Computed values

compound  space group  case  theory  remark  magnetic moment [μB per atom]
Nb2FeB2  P4/mbm  -  HSE12s  -  0.5
(11-20)-oriented Ru2CoNi surface  P-6m2  thickness t = 7.8 Å  DFT-PBEsol  -  0.5
Hf2FeCo6  C2/m  -  DFT-PBEsol  -  0.9
Ag2Fe2Rh8Al3Ga  I4/mmm  -  DFT-r2SCAN  -  0.6
CoPd2Ni4  R3m  (11-20) surface, 3.9 Å film  DFT-PBEsol  -  0.8
LaCo2AsN  Cmcm  (100) surface, 5.6 Å film  WC  -  0.1
LiCrBr4  P2/m  sheet, 1 layer  TASK  -  0.5
Ti4MnIr  P4/mmm  (110) surface, 8.5 Å film  DFT-r2SCAN  doubtful  0.1